Compound  System  Method  Remark  Result
methylated amorphous SiO2 with 2.8 × 10¹⁴ Si-CH3/cm² and 1.4 × 10¹⁴ OH/cm² (SiOCH model)  reaction O-H* + HfCl4 → O-HfCl3* + HCl at a full inhibitor layer of butylphosphonic acid (bound by BuPO3H2 + OH* → PC4H10O3* + H2O; 0.7 per nm²), A = 1.45 nm², P = 10 Pa  transition-state theory on optB88-vdW//r²SCAN+rVV10  not checked against measurements; one patch of a glass that a learned potential made; the slab may have a lower form; with estimated vibrations  log10 of the net rate per site in s⁻¹ at 150 °C, ignoring competing reactions -7.4; log10 of the net rate per site in s⁻¹ at 250 °C, ignoring competing reactions -3.5; log10 of the net rate per site in s⁻¹ at 350 °C, ignoring competing reactions -1.1
amorphous Si3N4 with 4.3 NH2 and 4.3 NH per nm²  reaction [C2F3O2]* + MoCl5 → Cl* + [C2F3O2]MoCl4 at a full inhibitor layer of CF3COOH (bound by CF3COOH + NH2* → C2O2F3* + NH3; 3.4 per nm²), 1.16 nm² cell, gas at 10 Pa  transition-state theory on HSE06-D3(BJ)//r²SCAN+rVV10  not checked against measurements; its edge-sharing tetrahedra may be unusually reactive; one patch of a glass that a learned potential made; the slab has a lower form; with estimated vibrations  log10 of the net rate per site in s⁻¹ at 250 °C, ignoring competing reactions -18.0; log10 of the net rate per site in s⁻¹ at 400 °C, ignoring competing reactions -14.5; log10 of the net rate per site in s⁻¹ at 550 °C, ignoring competing reactions -12.2